Relaxed structures from a DFT study of the Al vacancy at the Al core of the 30° Shockley partial in AlAs (F-43m)

They can include metastable forms and reference structures, such as a clean host or a free molecule. Learned potentials proposed many of the starting structures, and made any amorphous part.

The defect in the perfect supercell (Al287As288, charge +3), relaxed in r2SCAN:
575
Lattice="20.8685 -19.675 0 20.8685 19.675 0 0 0 16.0646" pbc="T T T"
As 20.874 -17.213 -0.001
Al 23.195 -16.394 -0.001
As 16.235 -13.938 -0.001
As 23.191 -13.936 -0.001
Al 18.554 -13.116 -0.001
Al 25.507 -13.119 0.001
As 11.599 -10.661 -0.001
As 18.554 -10.659 -0.001
As 25.51 -10.658 -0.001
Al 13.918 -9.84 -0.001
Al 20.87 -9.838 -0.001
Al 27.819 -9.838 0.008
As 13.917 -7.382 -0.001
As 20.872 -7.38 -0.001
Al 9.283 -6.563 -0.001
Al 16.234 -6.562 -0.001
Al 23.185 -6.558 0.001
As 9.279 -4.103 -0.001
As 16.233 -4.103 -0.001
As 23.184 -4.1 0.002
As 30.118 -4.08 0.018
As 37.115 -4.08 0.019
Al 4.651 -3.279 -0.001
Al 11.599 -3.287 -0.001
Al 18.549 -3.284 0
Al 25.493 -3.273 0.007
As 4.642 -0.821 -0.001
As 11.596 -0.825 -0.001
As 18.551 -0.822 -0.001
As 25.503 -0.818 0.002
As 39.425 -0.812 0.002
Al 0.014 0.009 0
Al 6.963 -0.006 -0.001
Al 13.914 -0.012 -0.001
Al 20.868 -0.005 0.001
Al 27.815 0.009 0.006
Al 34.782 0.007 0.008
As 6.957 2.455 0
As 13.914 2.454 -0.001
As 20.872 2.456 0
As 27.826 2.462 0.001
As 34.785 2.457 -0.001
Al 9.274 3.265 0
Al 16.234 3.258 -0.001
Al 23.191 3.276 0
Al 30.144 3.28 0.001
Al 37.104 3.283 0.001
As 9.272 5.732 0.002
As 16.243 5.73 0.009
As 23.193 5.736 -0.001
As 30.149 5.735 -0.001
Al 11.586 6.527 0.007
Al 25.514 6.556 -0.001
Al 32.467 6.558 -0.001
As 11.582 9 0.018
As 18.559 9.013 -0.001
As 25.514 9.015 -0.001
Al 13.87 9.831 0.001
Al 27.835 9.835 -0.001
As 20.882 12.29 0.009
As 27.83 12.293 -0.001
Al 23.21 13.12 -0.001
Al 16.224 13.161 0.001
As 23.195 15.576 -0.001
Al 18.579 16.415 0.007
Al 30.126 -6.519 0.065
Al 32.42 -3.275 0.066
Al 19.717 -16.39 2.008
As 19.714 -13.935 2.007
As 26.664 -13.941 2.008
Al 15.077 -13.116 2.007
Al 22.032 -13.116 2.007
As 15.077 -10.659 2.007
As 22.031 -10.658 2.007
As 28.976 -10.664 2.012
Al 10.442 -9.84 2.007
Al 17.395 -9.839 2.007
Al 24.345 -9.838 2.008
Al 31.281 -9.847 2.025
As 10.439 -7.382 2.007
As 17.394 -7.381 2.007
As 24.351 -7.379 2.007
As 31.285 -7.385 2.036
Al 12.759 -6.563 2.007
Al 19.71 -6.56 2.008
Al 26.66 -6.553 2.012
Al 33.564 -6.517 2.034
As 5.803 -4.102 2.007
As 12.756 -4.104 2.007
As 19.709 -4.101 2.008
As 26.656 -4.098 2.014
As 33.624 -4.079 2.037
Al 8.124 -3.285 2.007
Al 15.074 -3.287 2.007
Al 22.023 -3.28 2.01
Al 28.957 -3.26 2.033
Al 35.944 -3.253 2.026
As 1.165 -0.819 2.007
As 8.119 -0.824 2.007
As 15.074 -0.825 2.007
As 22.028 -0.821 2.009
As 28.981 -0.811 2.014
As 35.946 -0.808 2.012
Al 3.488 0 2.007
Al 10.438 -0.01 2.007
Al 17.391 -0.009 2.007
Al 24.342 0.002 2.011
Al 31.298 0.004 2.012
Al 38.27 0.013 2.011
As 3.481 2.458 2.007
As 10.436 2.454 2.007
As 17.394 2.456 2.007
As 24.349 2.459 2.008
As 31.308 2.456 2.006
As 38.265 2.464 2.008
Al 5.799 3.273 2.008
Al 12.753 3.262 2.008
Al 19.713 3.272 2.006
Al 26.666 3.281 2.01
Al 33.625 3.283 2.007
As 12.754 5.731 2.009
As 19.715 5.736 2.006
As 26.67 5.738 2.007
As 33.627 5.737 2.006
Al 8.109 6.546 2.011
Al 15.063 6.556 2
Al 22.038 6.553 2.006
Al 28.99 6.557 2.007
As 15.067 9.036 1.99
As 22.034 9.014 2.006
As 28.991 9.014 2.007
Al 17.394 9.836 1.999
Al 24.358 9.835 2.006
As 17.373 12.297 1.989
As 24.353 12.294 2.007
Al 19.711 13.126 2
Al 26.677 13.114 2.007
As 19.718 15.579 2.009
Al 22.045 16.402 2.008
As 20.874 -17.213 4.015
Al 23.193 -16.396 4.015
As 16.237 -13.934 4.015
As 23.189 -13.938 4.016
Al 18.555 -13.114 4.015
Al 25.504 -13.122 4.016
As 11.6 -10.66 4.015
As 18.555 -10.657 4.015
As 25.502 -10.661 4.016
Al 13.918 -9.839 4.015
Al 20.871 -9.838 4.015
Al 27.81 -9.842 4.017
As 13.917 -7.381 4.016
As 20.872 -7.379 4.015
As 27.816 -7.381 4.022
Al 9.283 -6.563 4.015
Al 16.235 -6.562 4.016
Al 23.185 -6.558 4.016
Al 30.115 -6.546 4.036
As 9.279 -4.104 4.015
As 16.233 -4.102 4.016
As 23.184 -4.1 4.019
As 30.137 -4.093 4.027
As 37.11 -4.093 4.014
Al 4.65 -3.281 4.014
Al 11.598 -3.287 4.015
Al 18.549 -3.284 4.016
Al 25.494 -3.274 4.022
Al 32.443 -3.256 4.036
As 4.642 -0.823 4.015
As 11.596 -0.825 4.015
As 18.552 -0.823 4.015
As 25.505 -0.819 4.019
As 32.464 -0.809 4.022
As 39.427 -0.813 4.015
Al 0.013 0.007 4.015
Al 6.962 -0.007 4.015
Al 13.915 -0.012 4.014
Al 20.868 -0.004 4.016
Al 27.817 0.009 4.022
Al 34.782 0.018 4.018
As 6.957 2.454 4.015
As 13.915 2.452 4.013
As 20.872 2.457 4.014
As 27.827 2.463 4.018
As 34.786 2.467 4.016
Al 9.274 3.265 4.015
Al 16.23 3.272 4.01
Al 23.19 3.276 4.016
Al 30.145 3.281 4.016
Al 37.106 3.287 4.016
As 9.273 5.73 4.015
As 16.231 5.743 4.003
As 23.193 5.736 4.013
As 30.15 5.736 4.015
Al 11.585 6.54 4.014
Al 18.553 6.553 4.009
Al 25.513 6.557 4.015
Al 32.468 6.558 4.015
As 11.592 9.007 4.013
As 18.55 9.019 4.005
As 25.512 9.015 4.013
Al 13.9 9.83 4.004
Al 20.876 9.836 4.009
Al 27.834 9.834 4.015
As 13.921 12.292 3.984
As 20.866 12.296 4.003
As 27.83 12.292 4.015
Al 16.236 13.132 4.004
Al 23.195 13.119 4.009
As 23.195 15.575 4.013
Al 18.565 16.411 4.014
Al 19.717 -16.39 6.023
As 19.713 -13.935 6.024
As 26.664 -13.942 6.023
Al 15.078 -13.114 6.024
Al 22.03 -13.117 6.023
As 15.078 -10.658 6.024
As 22.029 -10.659 6.025
As 28.976 -10.666 6.021
Al 10.442 -9.841 6.023
Al 17.396 -9.838 6.024
Al 24.342 -9.839 6.024
Al 31.28 -9.846 6.004
As 10.439 -7.383 6.023
As 17.396 -7.38 6.024
As 24.342 -7.381 6.027
As 31.301 -7.383 6.03
Al 12.758 -6.563 6.024
Al 19.713 -6.56 6.025
Al 26.648 -6.553 6.023
Al 33.605 -6.546 5.968
As 5.802 -4.103 6.023
As 12.756 -4.103 6.023
As 19.709 -4.101 6.025
As 26.66 -4.097 6.03
As 33.627 -4.095 6.031
Al 8.123 -3.285 6.023
Al 15.074 -3.286 6.024
Al 22.023 -3.28 6.026
Al 28.966 -3.266 6.027
Al 35.943 -3.254 6.004
As 1.167 -0.818 6.022
As 8.118 -0.825 6.023
As 15.074 -0.824 6.023
As 22.029 -0.821 6.024
As 28.983 -0.814 6.03
As 35.947 -0.808 6.021
Al 3.489 0 6.022
Al 10.437 -0.012 6.022
Al 17.391 -0.007 6.021
Al 24.343 0.001 6.026
Al 31.294 0.015 6.024
Al 38.27 0.013 6.02
As 3.481 2.458 6.023
As 10.435 2.451 6.022
As 17.392 2.458 6.016
As 24.349 2.459 6.024
As 31.307 2.465 6.027
As 38.265 2.465 6.023
Al 5.799 3.272 6.022
Al 12.753 3.259 6.019
Al 19.712 3.272 6.02
Al 26.666 3.282 6.025
Al 33.625 3.287 6.024
As 12.755 5.726 6.016
As 19.714 5.737 6.014
As 26.67 5.738 6.023
As 33.627 5.74 6.024
Al 8.109 6.545 6.019
Al 15.068 6.542 6.01
Al 22.036 6.553 6.019
Al 28.991 6.555 6.024
As 15.076 9.013 6.006
As 22.033 9.015 6.014
As 28.991 9.013 6.023
Al 17.397 9.834 6.012
Al 24.357 9.836 6.02
As 17.399 12.295 6.005
As 24.35 12.294 6.016
Al 19.725 13.126 6.01
Al 26.675 13.114 6.021
As 19.723 15.579 6.016
Al 22.047 16.403 6.019
As 20.874 -17.212 8.031
Al 23.194 -16.395 8.031
As 16.237 -13.934 8.032
As 23.189 -13.937 8.032
Al 18.555 -13.114 8.032
Al 25.504 -13.122 8.03
As 11.599 -10.661 8.032
As 18.555 -10.658 8.033
As 25.504 -10.661 8.033
Al 13.918 -9.84 8.032
Al 20.871 -9.838 8.033
Al 27.814 -9.847 8.025
As 13.917 -7.382 8.032
As 20.874 -7.379 8.035
As 27.809 -7.386 8.036
Al 9.282 -6.563 8.031
Al 16.235 -6.562 8.032
Al 23.187 -6.557 8.038
Al 30.1 -6.546 8.005
As 9.279 -4.104 8.031
As 16.233 -4.102 8.032
As 23.185 -4.1 8.035
As 30.139 -4.095 8.039
As 37.122 -4.078 8.005
Al 4.651 -3.28 8.031
Al 11.598 -3.287 8.031
Al 18.549 -3.283 8.032
Al 25.494 -3.274 8.034
Al 32.438 -3.243 8.007
As 4.642 -0.822 8.031
As 11.596 -0.825 8.031
As 18.55 -0.821 8.03
As 25.505 -0.819 8.035
As 32.466 -0.803 8.037
As 39.429 -0.81 8.028
Al 0.016 0.009 8.029
Al 6.962 -0.008 8.031
Al 13.914 -0.013 8.031
Al 20.868 -0.005 8.031
Al 27.817 0.009 8.034
Al 34.788 0.015 8.026
As 6.956 2.453 8.031
As 13.914 2.453 8.029
As 20.872 2.457 8.027
As 27.827 2.462 8.034
As 34.787 2.464 8.033
Al 9.273 3.261 8.029
Al 16.233 3.258 8.026
Al 23.19 3.276 8.03
Al 30.145 3.279 8.037
Al 37.107 3.287 8.03
As 9.27 5.726 8.028
As 16.242 5.728 8.011
As 23.192 5.737 8.027
As 30.15 5.734 8.034
Al 11.585 6.52 8.019
Al 18.564 6.543 8.024
Al 25.513 6.557 8.03
Al 32.468 6.558 8.033
As 11.582 8.991 8.004
As 18.56 9.011 8.016
As 25.513 9.016 8.027
Al 13.879 9.797 7.988
Al 20.889 9.829 8.024
Al 27.835 9.834 8.03
As 13.952 12.269 7.984
As 20.883 12.29 8.011
As 27.829 12.293 8.029
Al 23.21 13.12 8.026
Al 16.257 13.163 7.986
As 23.194 15.576 8.029
Al 18.584 16.417 8.019
Al 33.372 -6.379 9.59
Al 19.718 -16.391 10.039
As 19.714 -13.935 10.04
As 26.664 -13.94 10.039
Al 15.076 -13.117 10.04
Al 22.032 -13.116 10.04
As 15.076 -10.66 10.04
As 22.033 -10.657 10.042
As 28.979 -10.663 10.039
Al 10.441 -9.841 10.039
Al 17.394 -9.839 10.04
Al 24.347 -9.838 10.042
As 10.439 -7.382 10.039
As 17.394 -7.381 10.04
As 24.356 -7.379 10.048
Al 12.758 -6.563 10.039
Al 19.71 -6.56 10.041
As 5.803 -4.102 10.039
As 12.756 -4.104 10.039
As 19.709 -4.1 10.04
As 26.658 -4.097 10.045
Al 8.124 -3.285 10.039
Al 15.074 -3.287 10.04
Al 22.023 -3.279 10.042
Al 28.959 -3.261 10.034
Al 35.976 -3.251 9.989
As 1.165 -0.818 10.039
As 8.119 -0.824 10.04
As 15.074 -0.825 10.039
As 22.027 -0.821 10.04
As 28.981 -0.814 10.045
As 35.947 -0.811 10.039
Al 3.49 0 10.039
Al 10.438 -0.012 10.039
Al 17.391 -0.01 10.039
Al 24.341 0.002 10.041
Al 38.273 0.015 10.032
As 3.481 2.458 10.04
As 10.435 2.453 10.038
As 17.394 2.455 10.037
As 24.348 2.459 10.039
As 31.309 2.451 10.048
As 38.264 2.464 10.039
Al 5.8 3.272 10.038
Al 12.754 3.256 10.038
Al 19.715 3.265 10.036
Al 26.665 3.282 10.041
Al 33.625 3.28 10.042
As 12.753 5.732 10.035
As 19.719 5.73 10.031
As 26.669 5.738 10.039
As 33.627 5.735 10.041
Al 8.109 6.544 10.032
Al 15.084 6.499 10.019
Al 22.041 6.55 10.037
Al 28.99 6.557 10.04
As 15.105 9.012 9.983
As 22.041 9.013 10.031
As 28.99 9.014 10.039
Al 10.421 9.798 9.988
Al 17.448 9.798 10.044
Al 24.365 9.835 10.036
As 17.407 12.268 9.981
As 24.353 12.294 10.037
Al 19.769 13.126 10.019
Al 26.678 13.115 10.039
As 19.717 15.579 10.036
Al 22.051 16.403 10.038
As 31.267 -7.405 10.055
Al 26.665 -6.551 10.051
As 33.638 -4.054 10.058
Al 31.297 -0.002 10.051
As 20.874 -17.211 12.048
Al 23.196 -16.394 12.048
As 16.235 -13.94 12.048
As 23.193 -13.935 12.048
Al 18.554 -13.117 12.048
Al 25.509 -13.118 12.048
As 11.599 -10.661 12.048
As 18.554 -10.66 12.048
As 25.513 -10.656 12.05
Al 13.917 -9.84 12.048
Al 20.87 -9.838 12.049
Al 27.824 -9.838 12.049
As 13.916 -7.382 12.048
As 20.872 -7.38 12.049
Al 9.283 -6.563 12.047
Al 16.234 -6.563 12.048
As 9.279 -4.103 12.047
As 16.233 -4.103 12.048
As 23.184 -4.099 12.05
As 37.09 -4.052 12.044
Al 4.653 -3.279 12.047
Al 11.599 -3.287 12.047
Al 18.549 -3.284 12.048
As 4.643 -0.821 12.048
As 11.596 -0.825 12.047
As 18.551 -0.823 12.047
As 25.503 -0.817 12.05
As 39.424 -0.801 12.047
Al 0.02 0.01 12.048
Al 6.963 -0.006 12.048
Al 13.915 -0.014 12.047
Al 20.868 -0.005 12.048
Al 34.783 0.003 12.05
As 6.957 2.456 12.048
As 13.915 2.452 12.046
As 20.872 2.456 12.046
As 27.826 2.462 12.049
As 34.785 2.453 12.05
Al 9.275 3.259 12.048
Al 16.234 3.257 12.046
Al 23.19 3.275 12.047
Al 37.104 3.281 12.048
As 9.261 5.73 12.047
As 16.238 5.733 12.044
As 23.194 5.735 12.045
As 30.148 5.735 12.048
Al 11.577 6.501 12.048
Al 18.57 6.524 12.043
Al 25.515 6.556 12.047
Al 32.467 6.557 12.048
As 11.546 9.015 12.043
As 18.586 8.993 12.04
As 25.513 9.015 12.046
Al 13.917 9.293 12.037
Al 20.909 9.831 12.043
Al 27.835 9.835 12.047
As 20.877 12.293 12.044
As 27.831 12.293 12.047
Al 23.211 13.12 12.045
Al 16.749 13.295 12.036
As 23.196 15.576 12.046
Al 18.601 16.434 12.048
As 27.845 -7.379 12.065
Al 23.184 -6.557 12.051
Al 30.137 -6.516 12.065
As 30.119 -4.082 12.055
Al 25.493 -3.272 12.052
Al 32.42 -3.287 12.066
As 32.471 -0.838 12.065
Al 27.814 0.009 12.052
Al 30.143 3.28 12.051
As 33.705 -6.617 13.904
Al 17.447 9.8 14.034
Al 19.713 -16.397 14.057
As 19.712 -13.94 14.056
As 26.673 -13.93 14.057
Al 15.076 -13.117 14.056
Al 22.03 -13.118 14.056
As 15.076 -10.66 14.055
As 22.032 -10.659 14.056
As 28.997 -10.638 14.058
Al 10.441 -9.841 14.055
Al 17.394 -9.839 14.056
Al 24.346 -9.838 14.057
As 10.439 -7.382 14.055
As 17.394 -7.381 14.056
As 24.35 -7.379 14.057
As 31.33 -7.342 14.102
Al 12.758 -6.563 14.056
Al 19.71 -6.56 14.057
Al 26.657 -6.55 14.064
As 5.803 -4.102 14.056
As 12.756 -4.104 14.056
As 19.709 -4.101 14.056
As 26.655 -4.096 14.061
As 33.599 -4.135 14.102
Al 8.124 -3.285 14.056
Al 15.074 -3.287 14.056
Al 22.023 -3.28 14.058
Al 28.954 -3.258 14.072
Al 35.951 -3.287 14.096
As 1.167 -0.816 14.056
As 8.119 -0.824 14.056
As 15.074 -0.825 14.056
As 22.027 -0.821 14.057
As 28.979 -0.811 14.061
As 35.929 -0.838 14.058
Al 3.492 0.003 14.056
Al 10.438 -0.012 14.056
Al 17.392 -0.01 14.055
Al 24.341 0.002 14.059
Al 31.294 0.004 14.064
Al 38.262 -0.001 14.063
As 3.485 2.462 14.056
As 10.435 2.453 14.056
As 17.394 2.455 14.055
As 24.348 2.459 14.056
As 31.307 2.455 14.057
As 38.258 2.452 14.057
Al 5.804 3.279 14.057
Al 12.754 3.255 14.055
Al 19.716 3.265 14.056
Al 26.665 3.281 14.057
Al 33.624 3.281 14.057
As 12.753 5.731 14.058
As 19.72 5.73 14.056
As 26.67 5.738 14.056
As 33.626 5.735 14.055
Al 15.082 6.501 14.068
Al 22.042 6.55 14.054
Al 8.12 6.559 14.063
Al 28.99 6.557 14.056
As 15.104 9.014 14.091
As 22.041 9.012 14.056
As 28.99 9.014 14.056
Al 10.445 9.832 14.096
Al 24.365 9.835 14.055
As 17.405 12.271 14.091
As 24.354 12.294 14.054
Al 19.769 13.128 14.068
Al 26.679 13.115 14.055
As 19.719 15.58 14.058
Al 22.053 16.405 14.055
As 27.834 -7.378 16.061
As 32.468 -0.828 16.061
Al 18.565 6.544 16.061
Al 20.889 9.829 16.061
As 13.865 12.332 16.056
